Simulation summary

crystal & space group & system & method & remark & result \\
\hline
amorphous SiO2 & - & one H2O molecule, at one cell's lowest site, centred 1.93 Å from the nearest atom of the undisturbed glass, closest contact H to O 1.65 Å, at rest & r2SCAN+rVV10 & a learned potential made the glass & harmonic wavenumber ν̃ of the 7th highest guest mode in a rigid glass matrix 470 1/cm; harmonic wavenumber ν̃ of the 8th highest guest mode in a rigid glass matrix 310 1/cm; harmonic wavenumber ν̃ of the 9th highest guest mode in a rigid glass matrix 220 1/cm \\
amorphous InGaZnO4 bearing 6.9 OH groups per square nanometer & - & surface O atom (bonded to H and Ga, and to W of the adsorbate; donating an H bond to O; 1.4 Å below the adsorbate-free surface's top heavy atom) beside the adsorbed product of the step O-WF5* + H2O → O-WF4(OH)* + HF (earlier: WF6 binds at O-H and loses F as HF), adsorbate coverage of 0.86 per nm² & r2SCAN+rVV10 & one small patch, and a learned potential made the glass; the surface is metastable, as it has a lower form; the product may have lower forms & O–H bond length 0.97 Å; O–Ga bond length 2.00 Å; d(O–W_ads) 2.04 Å; H···A contact length of the donated hydrogen bond (A = O) 2.26 Å \\
dicobalt hexacarbonyl tert-butylacetylene adsorbed on chlorinated monoclinic HfO2(-111), with 2.3 terminal Cl and 6.9 bridging Cl per nm² & - & 0.76 intact molecules per nm² & r2SCAN+rVV10 & - & Bader charge on the adsorbate (net, positive for electron loss) -0.02 e; adsorption-induced vacuum level shift 0.18 eV \\
aqueous conversion of [TaO(H3SiO4)(OH)3(H2O)]⁻ (distorted octahedral, singlet, ligand bound by 1 O, protonated at O ×3) to [Ta(H3SiO4)(OH)5]⁻ (octahedral, singlet, ligand bound by 1 O, protonated at O ×3) & - & balanced by liquid water; ligand, in any protonation state: silicate & ωB97M-V/SMD//B3LYP-D4 with no outer waters & not checked against measurements & standard Gibbs energy change at 25 °C -6.4 kJ mol⁻¹ \\
silicon & - & oxygen interstitial adjacent to the hydrogen interstitial, charge +1, atom: O with 2 Si at 1.61 to 1.66 Å, part of the defect & PBEsol ΔSCF on r2SCAN geometries & such values missed their lab check; one k-point can split like atoms by about 0.3 eV & O 1s XPS chemical shift vs. interstitial O (q = 0) 0.70 eV \\
molybdenum & Im-3m & tensile axis ∥ [110], all other σij = 0 & r2SCAN & past the first instability in r2SCAN & volume strain εV in tension at ε = 22.5% 11.8 %; volume strain εV in tension at ε = 25% 13.4 %; volume strain εV in tension at ε = 27.5% 15.1 %; volume strain εV in tension at ε = 30% 16.7 %; volume strain εV in tension at ε = 32.5% 18.4 %; volume strain εV in tension at ε = 35% 20.1 % \\
reaction Ru(cyclo[CCHCHCHCHCH])(chd)* → Ru(chd)* + cyclo[CCHCHCHCHCH]* on Ru(0001) precovered with 7.5 CO per nm² & - & 1.59 nm² cell, chd: 1,3-cyclohexadiene & optB88-vdW//rev-vdW-DF2 & the same calculation in rev-vdW-DF2 missed its lab check on clean surfaces' barriers & forward activation barrier from the adsorbed reactant 0.63 eV; reverse reaction barrier with respect to separately adsorbed products 0.37 eV \\
amorphous Si40C44H60 (SiC:H, [H] = 42 at.%) & - & reaction Si-Si + HF → Si-F + H-Si of one molecule with one Si-Si bond, for cleavage of one 2.4 Å bond chosen for its low TS energy, with attack on Si bound to 3 C and 1 Si, the leaving-group Si joined to 3 C and 1 Si at 96°, 101° and 118° to the cleaved bond & rev-vdW-DF2 on r2SCAN+rVV10 geometries & the same calculation in r2SCAN+rVV10 missed its lab check on reaction energies; the glass is a bond-switching model & reaction energy relative to the gas-phase molecule and the pristine glass (negative = exothermic) -0.62 eV \\
HNMe2 adsorbed on amorphous Si3N4 with 4.3 NH2 and 4.3 NH per nm² & - & 0.86 intact molecules per nm² & r2SCAN+rVV10 & one small patch, and a learned potential made the glass; the surface is metastable, as it has a lower form & d_min(N_ads-Si_surf) 2.12 Å; d_min(H···N) of N-H···N hydrogen bonds, adsorbate H to acceptor 1.99 Å; maximum change in C–N bond length upon adsorption 0.017 Å; maximum change in N–H bond length upon adsorption 0.015 Å \\